First-principles data

Task: estimate the r²SCAN result for magnesium aluminum oxide (Mg$_{2}$Al$_{2}$O$_{5}$) (#46).
Answer: formation energy per atom -3.05 eV per atom

Q: What does r²SCAN give for the (130) surface of Zr2Zn2In (Cmmm)?
A: The workfunction is 4.54 eV.